First-principles data

a-HfO2 (6.7 OH/nm²), isopropoxodimethylaluminium adsorbed, 1.19 nm² cell by r2SCAN+rVV10 (remark: includes a rearrangement of the surface; one patch of a glass that a learned potential made) → adsorption-induced change in cell dipole moment, positive with the positive end outward -0.01 e Å, zero-point energy correction to the adsorption energy 0.09 eV, ΔS_ads^harm at 250 °C, 1 bar -244 J/(mol K)
amorphous WO3 with 4.1 OH per nm² (a model of tungsten's native oxide), trimethoxy(propyl)silane adsorbed, 1.46 nm² cell by r2SCAN+rVV10 (remark: one patch of a glass that a learned potential made) → adsorption-induced change in cell dipole moment, positive with the positive end outward 0.64 e Å, zero-point energy correction to the adsorption energy 0.07 eV, ΔS_ads^harm at 250 °C, 1 bar -227 J/(mol K)
clean (100) surface of TiN, WF6 adsorbed, 1.16 nm² cell by r2SCAN+rVV10 → adsorption-induced change in cell dipole moment, positive with the positive end outward -1.33 e Å, work function change upon adsorption 2.04 eV, zero-point energy correction to the adsorption energy 0.03 eV, ΔS_ads^harm at 250 °C, 1 bar -194 J/(mol K)
β-Si3N4(0001) with 6.0 OH/nm² and 6.0 NH/nm², dichlorobis(cyclopentadienyl)hafnium adsorbed, 1.50 nm² cell by r2SCAN+rVV10 (remark: the slab has a lower form) → adsorption-induced change in cell dipole moment, positive with the positive end outward 1.24 e Å, zero-point energy correction to the adsorption energy 0.02 eV, ΔS_ads^harm at 250 °C, 1 bar -190 J/(mol K)
a-SiO2 (4.1 OH/nm²), TaCl5 adsorbed, 1.45 nm² cell by r2SCAN+rVV10 (remark: one patch of a glass that a learned potential made; the slab has a lower form) → adsorption-induced change in cell dipole moment, positive with the positive end outward -0.34 e Å, zero-point energy correction to the adsorption energy 0.01 eV, ΔS_ads^harm at 250 °C, 1 bar -188 J/(mol K)
a-Al2O3 (7.2 OH/nm²), H2 adsorbed on a full inhibitor layer of methanesulfonic acid (bound by MeSO3H + OH* → CH3SO3* + H2O; 3.6 per nm²), 1.11 nm² cell by r2SCAN+rVV10 (remark: one patch of a glass that a learned potential made; the reference surface relaxed to a lower form; the slab has a lower form) → adsorption-induced change in cell dipole moment, positive with the positive end outward -0.01 e Å, zero-point energy correction to the adsorption energy 0.06 eV, ΔS_ads^harm at 250 °C, 1 bar -73 J/(mol K)
a-Ta2O5 (4.7 OH/nm²), MoF6 adsorbed, 1.27 nm² cell by r2SCAN+rVV10 (remark: includes a surface proton's move; one patch of a glass that a learned potential made; the slab has a lower form) → adsorption-induced change in cell dipole moment, positive with the positive end outward -1.34 e Å, zero-point energy correction to the adsorption energy 0.07 eV, ΔS_ads^harm at 250 °C, 1 bar -191 J/(mol K)
bare C54-phase TiSi2(001), 3-hexyne adsorbed, 1.57 nm² cell by r2SCAN+rVV10 (remark: the adsorbed molecule has a nearly broken bond; the slab has a lower form) → adsorption-induced change in cell dipole moment, positive with the positive end outward 0.33 e Å, work function change upon adsorption -0.39 eV, zero-point energy correction to the adsorption energy -0.01 eV, ΔS_ads^harm at 250 °C, 1 bar -225 J/(mol K)
bare Mo(110), H2 adsorbed on a full inhibitor layer of pyrrole (bound by pyrrole → C4H4N* + ½ H2; 4.6 per nm²), 1.54 nm² cell by r2SCAN+rVV10 → adsorption-induced change in cell dipole moment, positive with the positive end outward -0.01 e Å, work function change upon adsorption 0.02 eV, zero-point energy correction to the adsorption energy 0.05 eV, ΔS_ads^harm at 250 °C, 1 bar -73 J/(mol K)
bare Cu(111), H2 adsorbed on a full inhibitor layer of methanesulfonic acid (bound by MeSO3H → CH3SO3* + ½ H2; 5.4 per nm²), 1.48 nm² cell by r2SCAN+rVV10 → adsorption-induced change in cell dipole moment, positive with the positive end outward 0.03 e Å, work function change upon adsorption -0.04 eV, zero-point energy correction to the adsorption energy 0.16 eV, ΔS_ads^harm at 250 °C, 1 bar -119 J/(mol K)
clean ruthenium (0001) surface, benzoic acid adsorbed, 1.01 nm² cell by r2SCAN+rVV10 → adsorption-induced change in cell dipole moment, positive with the positive end outward 0.60 e Å, work function change upon adsorption -1.12 eV, zero-point energy correction to the adsorption energy -0.11 eV, ΔS_ads^harm at 250 °C, 1 bar -217 J/(mol K)
AlN(0001) slab in which three of every four top aluminum atoms carry NH2 and the fourth carries NH3, tetraisopropoxohafnium adsorbed, 1.00 nm² cell by r2SCAN+rVV10 (remark: crowded by its periodic images; the polar slab has an unscreened field) → adsorption-induced change in cell dipole moment, positive with the positive end outward -0.02 e Å, zero-point energy correction to the adsorption energy 0.06 eV, ΔS_ads^harm at 250 °C, 1 bar -248 J/(mol K)
H/Si(100)-(2×1) at one H per dimer atom, methoxo(methyl)bis(methylcyclopentadienyl)hafnium adsorbed, 1.18 nm² cell by r2SCAN+rVV10 → adsorption-induced change in cell dipole moment, positive with the positive end outward 0.31 e Å, zero-point energy correction to the adsorption energy 0.01 eV, ΔS_ads^harm at 250 °C, 1 bar -208 J/(mol K)
bare Pt(111), H2 adsorbed, 1.07 nm² cell by r2SCAN+rVV10 (remark: its electronic state is in doubt) → adsorption-induced change in cell dipole moment, positive with the positive end outward 0.04 e Å, work function change upon adsorption -0.06 eV, zero-point energy correction to the adsorption energy 0.02 eV, ΔS_ads^harm at 250 °C, 1 bar -40 J/(mol K)
bare Co(0001), dicarbonyl(methylcyclopentadienyl)(nitrosyl)molybdenum adsorbed, 0.84 nm² cell by r2SCAN+rVV10 → adsorption-induced change in cell dipole moment, positive with the positive end outward 0.60 e Å, work function change upon adsorption -1.29 eV, zero-point energy correction to the adsorption energy -0.05 eV, ΔS_ads^harm at 250 °C, 1 bar -240 J/(mol K)
hydroxylated monoclinic ZrO2(-111), with 4.5 bridging OH per nm², carrying the product of O-H* + RuO4 → O-RuO3(OH)*, H2 adsorbed, 1.33 nm² cell by r2SCAN+rVV10 → adsorption-induced change in cell dipole moment, positive with the positive end outward 0.03 e Å, zero-point energy correction to the adsorption energy 0.08 eV, ΔS_ads^harm at 250 °C, 1 bar -86 J/(mol K)
a-TiO2 (4.1 OH/nm²), tricarbonyl(cycloheptatriene)molybdenum adsorbed, 1.46 nm² cell by r2SCAN+rVV10 (remark: one patch of a glass that a learned potential made) → adsorption-induced change in cell dipole moment, positive with the positive end outward 0.42 e Å, zero-point energy correction to the adsorption energy 0.03 eV, ΔS_ads^harm at 250 °C, 1 bar -200 J/(mol K)
clean tungsten (110) surface, (dimethylamino)trimethylsilane adsorbed, 1.13 nm² cell by r2SCAN+rVV10 → adsorption-induced change in cell dipole moment, positive with the positive end outward 0.93 e Å, work function change upon adsorption -1.49 eV, zero-point energy correction to the adsorption energy 0.00 eV, ΔS_ads^harm at 250 °C, 1 bar -209 J/(mol K)
H/4H-SiC(0001) (one H on every first-layer Si), bis(cyclopentadienyl)ruthenium adsorbed, 0.98 nm² cell by r2SCAN+rVV10 (remark: on the hexagonally stacked one of this polytype's two terraces) → adsorption-induced change in cell dipole moment, positive with the positive end outward 0.06 e Å, zero-point energy correction to the adsorption energy 0.01 eV, ΔS_ads^harm at 250 °C, 1 bar -155 J/(mol K)
native copper oxide modeled as Cu2O(100) with 5.6 bridging OH nm⁻², methoxo(methyl)bis(methylcyclopentadienyl)hafnium adsorbed, 1.43 nm² cell by r2SCAN+rVV10 → adsorption-induced change in cell dipole moment, positive with the positive end outward 0.46 e Å, zero-point energy correction to the adsorption energy 0.04 eV, ΔS_ads^harm at 250 °C, 1 bar -225 J/(mol K)